Simulation summary

Q: What does r²SCAN give for magnesium thioaluminate (space group Cmcm, no. 63)?
A: The shear elastic modulus is 15 GPa and the modulus of elasticity in tension is 39 GPa.

Q: What does r²SCAN give for Ni3Sb (space group I4/mmm, no. 139)?
A: The shear elastic modulus is 79.9 GPa and the modulus of elasticity in tension is 209 GPa.

Task: estimate the r²SCAN result for Ba4Ir3O10 (space group Cmce, no. 64).
Answer: shear elastic modulus 48 GPa and modulus of elasticity in tension 126 GPa

Task: estimate the r²SCAN result for MnNi4Al3 (space group Im-3m).
Answer: shear elastic modulus 88 GPa and modulus of elasticity in tension 225 GPa

Q: What does r2SCAN+rVV10 give for MoO6Sb2 (space group P-1, no. 2)?
A: The shear elastic modulus is 39 GPa and the modulus of elasticity in tension is 94 GPa.

Q: What does r2SCAN+U give for Mg2Ni3O5 (space group P21/m)?
A: The shear elastic modulus is 111 GPa and the modulus of elasticity in tension is 280 GPa.

Q: What does r2SCAN+rVV10 give for Be3Se4Zn (space group P63mc, no. 186)?
A: The shear elastic modulus is 47 GPa and the modulus of elasticity in tension is 117 GPa.

Q: What does r2SCAN+U give for Ta3V5O20 (space group P4)?
A: The shear elastic modulus is 50 GPa and the modulus of elasticity in tension is 112 GPa.

Q: What does r2SCAN+rVV10 give for Al2BeN4Si (space group I-4, no. 82)?
A: The shear elastic modulus is 152 GPa and the modulus of elasticity in tension is 372 GPa.

Q: What does r²SCAN give for Th2Pa2O9 (space group P-3m1)?
A: The shear elastic modulus is 75 GPa and the modulus of elasticity in tension is 202 GPa.

Q: What does r²SCAN give for BiCs3SbY (space group Pmmm, no. 47)?
A: The shear elastic modulus is 4 GPa and the modulus of elasticity in tension is 10 GPa.

Q: What does r2SCAN+rVV10 give for Cu3K2Se3 (space group P63/mcm, no. 193)?
A: The shear elastic modulus is 16 GPa and the modulus of elasticity in tension is 43 GPa.

Task: estimate the r²SCAN result for caesium niobate (space group P21/c, no. 14).
Answer: shear elastic modulus 17 GPa and modulus of elasticity in tension 46 GPa

Q: What does r2SCAN+rVV10 give for α-O5TiY2?
A: The shear elastic modulus is 72 GPa and the modulus of elasticity in tension is 187 GPa.

Q: What does r²SCAN give for CdNa2O4Si (space group Pc, no. 7)?
A: The shear elastic modulus is 27 GPa and the modulus of elasticity in tension is 72 GPa.

Task: estimate the r2SCAN+U result for Ni11O12 (space group P-3m1, no. 164).
Answer: shear elastic modulus 98 GPa and modulus of elasticity in tension 253 GPa

Task: estimate the r2SCAN+rVV10 result for B6VW2 (space group R-3m, no. 166).
Answer: shear elastic modulus 260 GPa and modulus of elasticity in tension 614 GPa

Task: estimate the r2SCAN+U result for BiGa2LuMo2O12 (space group Pc, no. 7).
Answer: shear elastic modulus 84 GPa and modulus of elasticity in tension 212 GPa

Q: What does PBEsol give for Zr4NbGe2Si (space group I4/mcm)?
A: The shear elastic modulus is 85 GPa and the modulus of elasticity in tension is 212 GPa.

Task: estimate the r²SCAN result for Al3NiPrZn (space group P-6m2, no. 187).
Answer: shear elastic modulus 65 GPa and modulus of elasticity in tension 161 GPa

Q: What does r²SCAN give for La2NiOs3 (space group R-3m)?
A: The shear elastic modulus is 34 GPa and the modulus of elasticity in tension is 94 GPa.

Q: What does r2SCAN+rVV10 give for NaGaSnP2 (space group P63mc)?
A: The shear elastic modulus is 34 GPa and the modulus of elasticity in tension is 84 GPa.

Task: estimate the r2SCAN+U+rVV10 result for FeKO4Si (space group P21, no. 4).
Answer: shear elastic modulus 25 GPa and modulus of elasticity in tension 65 GPa

Q: What does r²SCAN give for PSnTe3 (space group R-3, no. 148)?
A: The shear elastic modulus is 4 GPa and the modulus of elasticity in tension is 12 GPa.